Simulation summary

r2SCAN predicts that NaKSi2O5 [P21/c] has a bulk modulus K of 45 GPa.
G₀W₀@r²SCAN (with r²SCAN's spin-orbit coupling added) gives GeAsSe [Pnna] a calculated direct QP gap (G₀W₀+SOC) of 2.62 eV and a calculated ΔE_g (direct minus fundamental, SOC-corrected G0W0) of 0.10 eV.
r2SCAN predicts that Al2Pt5Pd5 [C2/m] has a formation energy per atom of -0.5 eV atom⁻¹.
r2SCAN predicts that Co7Fe3 [C2/m] has a ΔE for the lowest-energy site swap of two unlike atoms of -0.04 eV.
the study of doping limits (r²SCAN+rVV10, against HSE06's band edges) gives InMg2AgS4 [I-42m] an n-type doping limit below the conduction band minimum of 0.82 eV, a p-type pinning energy relative to the VBM of 1.10 eV and a larger of the n-type and p-type doping limits of 1.10 eV.
r2SCAN predicts that Ag3CsSe2 [C2/m] has a r2SCAN electronic dielectric constant of 7.19.
RPBE predicts that the SnNi (10-10) surface [P63/mmc] (remark: on (10−10), nearest to Ni and Sn) has a dissociative adsorption barrier of gas-phase H2O (RPBE) of 0.88 eV, a RPBE transition-state energy for H2O dissociation of 0.88 eV and a RPBE energy of H2O fragments coadsorbed on neighboring sites of -0.24 eV.
r²SCAN+rVV10 predicts that a neutral tellurium vacancy defect (Vac_Te) in In3CuSb2Te2 [P-4m2] has a vacancy-induced change in total magnetic moment of 0.00 μ_B.
HSE06 predicts that CdAg2GeTeSe3 [P1] has a calculated E_g of 1.2 eV.
r²SCAN+U+rVV10 predicts that CuPbF6 [P-1] has a formation energy per atom of -2.0 eV atom⁻¹.
r2SCAN predicts that the MnY2Si2 (001) surface [C2/m] has a vacuum work function of 3.2 eV.
r2SCAN predicts that AlOsSc2 [P4/mmm] has a bulk modulus K of 118 GPa.
rev-vdW-DF2 gives InGeTe3 [P-31m] a formation energy per atom of -0.2 eV atom⁻¹.
r2SCAN gives SrMg6Sn2 [P4/mmm] a ρ_calc of 3.37 g/cc, an energy above the convex hull of competing phases of 49 meV/atom, a cohesive energy per atom of 2.33 eV atom⁻¹ and a DOS at E_F of 0.30 per eV per atom.
G₀W₀@r²SCAN, with spin-orbit coupling where it matters, at 300 K predicts that Ba2HoB2O6Cl [P21/m] (start: r²SCAN, carriers: holes) (remark: without spin-orbit coupling) has a hole DOS effective mass (G0W0) of 3.51 m0.
r2SCAN gives the Zn2HgMgS4 (102) surface [I-42m] an IP of 6.3 eV.